a-TiO₂ (4.1 OH/nm²), inhibitor layer of butylphosphonic acid (bound by BuPO3H2 + OH* → PC4H10O3* + H2O), 1.46 nm² surface unit cell, packing density 0.7 molecules/nm²; r2SCAN+rVV10 (remark: one patch of a glass that a learned potential made); mean O–Ti bond distance between adsorbate and surface: 1.97 angstrom; Bader charge of the largest adsorbed moiety of a molecule, averaged over the molecules: -0.58 e; change in the cell's dipole moment from the uninhibited surface (positive if its positive end points outward): 0.35 e Å
clean TiN (100) facet, full inhibitor layer of butyltrihydroxysilane (bound by Si(nBu)(OH)3 → SiC4H11O3* + ½ H2), 1.78 nm² surface unit cell, packing density 5.6 molecules/nm²; r2SCAN+rVV10 (remark: its electronic state is in doubt); mean O–Ti bond distance between adsorbate and surface: 2.04 angstrom; Bader charge of the largest adsorbed moiety of a molecule, averaged over the molecules: -0.67 e; change in the cell's dipole moment from the uninhibited surface (positive if its positive end points outward): -0.94 e Å
bare C54-TiSi2(001), inhibitor layer of ethanol (bound by EtOH → C2H5O* + H*), 1.57 nm² cell, 0.6 molecules per nm²; r2SCAN+rVV10 (remark: the slab has a lower form); mean O–Ti bond distance between adsorbate and surface: 1.79 angstrom; Bader charge of the largest adsorbed moiety of a molecule, averaged over the molecules: -0.55 e; change in the cell's dipole moment from the uninhibited surface (positive if its positive end points outward): 0.12 e Å